Computed values

formula & space group & functional & density of states N(E) averaged over approximately E$_F$ ± 0.2 eV [states/eV per atom] \\
\hline
trigonal ordered Ge$_{0.5}$Sn$_{0.5}$Ta$_2$C$_2$ & P3m1 & AM05 & 0.297 \\
Ga2SbCl & P-6m2 & rSCAN & 0.210 \\